Simulation summary

formula & system & theory & remark & mean bond length ⟨r⟩ of the stretching bonds [Å] \\
\hline
a-SiO₂ surface at a coverage of 4.1 OH/nm² & band of the antisymmetric Si-O stretch of O bonded to Mo and Si (one mode per cell) at the reacting site after the step O-H* + (O)2MoCl3* → (O)3MoCl2* + HCl (earlier: MoCl5 binds at O-H and loses Cl as HCl, then the grafted group loses Cl as HCl to another O-H), cell covering 1.5 square nanometres & rev-vdW-DF2 & one small patch, and a learned potential made the glass; the product may have lower forms & 1.685 \\